Task: estimate the PET-MAD-S 1.6 (machine-learned potential) result for Cu$_2$CdGeTeSSe$_2$ (space group No. 8).
Answer: Voigt–Reuss–Hill shear modulus 22.55 GPa, E$_{Hill}$ 60.00 GPa, largest normal-mode wavenumber at the simulation cell's Brillouin-zone center 315.3 cm⁻¹, alloy formation enthalpy from the Fmm2 parent compounds Cu$_2$CdGeS$_2$Se$_2$ and Cu$_2$CdGeTe$_2$Se$_2$ 2.477 meV atom⁻¹, Poisson's ratio (Voigt–Reuss–Hill average) 0.330 and longitudinal wave velocity of the polycrystalline aggregate 4.001 km s⁻¹

Q: What does PET-OMat-S (machine-learned potential) give for MgCdGe$_2$BiAs$_3$ (space group No. 1)?
A: The Voigt–Reuss–Hill shear modulus is 20.23 GPa, the E$_{Hill}$ is 52.58 GPa, the largest normal-mode wavenumber at the simulation cell's Brillouin-zone center is 275.8 cm⁻¹, the alloy formation enthalpy from the I$\bar{4}$ parent compounds MgCdGe$_2$As$_4$ and MgCdGe$_2$Bi$_4$ is 16.14 meV atom⁻¹, the Poisson's ratio (Voigt–Reuss–Hill average) is 0.299 and the longitudinal wave velocity of the polycrystalline aggregate is 3.657 km s⁻¹.

Q: What does HSE06 hybrid DFT give for Ti3Co2Ir3 (space group P-62m)?
A: The Voigt–Reuss–Hill shear modulus is 82.51 GPa, the E$_{Hill}$ is 223.3 GPa, the C11 is 412.5 GPa, the C12 is 239.9 GPa, the C13 is 156.4 GPa and the C33 is 370.9 GPa.

Task: estimate the GGA-PBEsol result for triclinic RbLi2InBr4Cl2 (space group P-1, triclinic).
Answer: Voigt–Reuss–Hill shear modulus 7.00 GPa, E$_{Hill}$ 18.01 GPa, largest normal-mode wavenumber at the simulation cell's Brillouin-zone center 296.7 cm⁻¹, alloy formation enthalpy from the R$\bar{3}$ parent compounds RbLi$_2$InCl$_6$ and RbLi$_2$InBr$_6$ 0.041 meV atom⁻¹, Poisson's ratio (Voigt–Reuss–Hill average) 0.286 and longitudinal wave velocity of the polycrystalline aggregate 2.654 km s⁻¹

Task: estimate the SevenNet-0 (machine-learned potential) result for Ti3W2Ru (space group P4/mmm).
Answer: Voigt–Reuss–Hill shear modulus 43.24 GPa, E$_{Hill}$ 121.6 GPa, C11 290.2 GPa, C12 191.8 GPa, C13 177.3 GPa and C33 276.0 GPa

Task: estimate the SevenNet-0 (machine-learned potential) result for YSc3Al4Si4 (space group Cm).
Answer: Voigt–Reuss–Hill shear modulus 32.55 GPa, E$_{Hill}$ 87.21 GPa, Poisson's ratio (Voigt–Reuss–Hill average) 0.340, longitudinal wave velocity of the polycrystalline aggregate 6.281 km s⁻¹, polycrystalline transverse sound velocity 3.094 km s⁻¹ and Debye temperature Θ$_D$ from the average sound velocity 394.1 K

Task: estimate the PET-OMAD-S (machine-learned potential) result for VAs2 (space group C2/m).
Answer: Voigt–Reuss–Hill shear modulus 91.19 GPa, E$_{Hill}$ 220.0 GPa, Poisson's ratio (Voigt–Reuss–Hill average) 0.206, longitudinal wave velocity of the polycrystalline aggregate 5.889 km s⁻¹, polycrystalline transverse sound velocity 3.582 km s⁻¹ and Debye temperature Θ$_D$ from the average sound velocity 471.1 K

Q: What does GGA-PBEsol give for LiCa2NTe (space group P4/mmm)?
A: The Voigt–Reuss–Hill shear modulus is 46.45 GPa, the E$_{Hill}$ is 110.2 GPa, the C11 is 130.9 GPa, the C12 is 25.32 GPa and the C13 is 31.79 GPa.